According to r2SCAN, PtAlNbO$_{6}$ [P-1] has an E$_{form}$ of -2.25 eV atom⁻¹.

At the r²SCANh level, Ti$_{2}$MnNi$_{4}$Sb$_{4}$ [I-42m] shows an E$_{form}$ of -0.52 eV atom⁻¹.

According to r²SCAN+rVV10, Pt4CuSb3 [P4/mmm] has an E$_{form}$ of -0.15 eV atom⁻¹.

At the r²SCAN+rVV10 level, KTlBr4 [P212121] shows an E$_{form}$ of -1.08 eV atom⁻¹.

At the r2SCAN level, Li$_{7}$O$_{3}$ [P4/nmm] shows an E$_{form}$ of -1.76 eV atom⁻¹.

According to r2SCAN, MgTi2Au [P21/m] has an E$_{form}$ of -0.27 eV atom⁻¹.

According to r2SCAN, ZnTaN$_{2}$ [R-3m] has an E$_{form}$ of -0.80 eV atom⁻¹.

At the r2SCAN level, LuYVMnC$_{3}$ [Cm] shows an E$_{form}$ of -0.46 eV atom⁻¹.

According to r²SCAN+rVV10, Zn$_{3}$O$_{2}$Se [P6$_{1}$] has an E$_{form}$ of -1.27 eV atom⁻¹.

According to r²SCAN+U, Cr2TiO6 [P42/mnm] has an E$_{form}$ of -2.43 eV atom⁻¹.

According to r2SCAN, monoclinic copper(II) fluoride has an E$_{form}$ of -1.83 eV atom⁻¹. Measurements on it find a formation enthalpy of -131.2 kcal/mol (298 K).

At the r²SCAN+rVV10 level, Sc$_{2}$Sn$_{3}$N$_{4}$ [P3m1] shows an E$_{form}$ of -0.94 eV atom⁻¹.

According to r²SCAN+rVV10, Y2Sc2ZrP3 [P-3m1] has an E$_{form}$ of -1.26 eV atom⁻¹.

At the r2SCAN level, Al$_{2}$WO$_{6}$ [P4$_{2}$/mnm] (spin-restricted) shows an E$_{form}$ of -2.85 eV atom⁻¹.

At the r2SCAN level, TiWN$_{3}$ [Imm2] shows an E$_{form}$ of -0.97 eV atom⁻¹.

At the r²SCAN+rVV10 level, MnSn(OH)$_{6}$ [R-3] shows an E$_{form}$ of -1.41 eV atom⁻¹.

At the r²SCAN+rVV10 level, Cs$_{4}$TlCl$_{6}$ [P4/mnc] shows an E$_{form}$ of -1.95 eV atom⁻¹.

According to r2SCAN, ReN$_{2}$ (rhenium dinitride) [P-6m2] has an E$_{form}$ of 0.33 eV atom⁻¹.

According to r2SCAN, Cr3W2O15 [I-4] has an E$_{form}$ of -1.87 eV atom⁻¹.

At the r²SCAN+rVV10 level, LaNbV$_{2}$Se$_{5}$ [Cmcm] shows an E$_{form}$ of -1.25 eV atom⁻¹.

According to r2SCAN, CrFe$_{2}$P$_{3}$ [Pnma] has an E$_{form}$ of -0.44 eV atom⁻¹.

According to r2SCAN, YFe [I41/amd] has an E$_{form}$ of 0.12 eV atom⁻¹.

At the r²SCAN+rVV10 level, CuTiO$_{2}$(TeO$_{3}$) [P2$_{1}$/c] shows an E$_{form}$ of -1.83 eV atom⁻¹.

According to r2SCAN, WMnCo$_{2}$ [P3m1] has an E$_{form}$ of 0.09 eV atom⁻¹.

According to r²SCAN+rVV10, Sr$_{2}$AgCdSnBi [P3m1] has an E$_{form}$ of -0.67 eV atom⁻¹.

According to r2SCAN, Zr$_{3}$Si [P4$_{2}$/n] (spin-restricted) has an E$_{form}$ of -0.60 eV atom⁻¹. In the lab, Zr3Si (P42/n) shows a formation enthalpy of -52 kcal/mol (single crystal, 298.15 K).

According to r2SCAN, Th$_{7}$Hf$_{3}$O$_{20}$ [P1] has an E$_{form}$ of -4.04 eV atom⁻¹.

At the r2SCAN level, Cu$_{4}$GeO$_{4}$ [I4$_{1}$/a] shows an E$_{form}$ of -0.82 eV atom⁻¹.

According to r2SCAN, Mn$_{2}$IrAl [Pnma] has an E$_{form}$ of -0.56 eV atom⁻¹.

At the r2SCAN level, V6ZnSn [I41/amd] shows an E$_{form}$ of -0.10 eV atom⁻¹.

According to r2SCAN, CaSi$_{2}$Sb [P2$_{1}$] has an E$_{form}$ of -0.25 eV atom⁻¹.

According to r²SCAN+rVV10, KPdSb$_{2}$ [R3m] has an E$_{form}$ of -0.45 eV atom⁻¹.